DFT results

Formula & Space group & Theory & Compression modulus [GPa] \\
\hline
Au2CuInSn4 & P2/m & PET-OMat-S (machine-learned potential) & 52 \\
MgGeNSb & P3m1 & MACE-MPA-0 (machine-learned potential) & 49 \\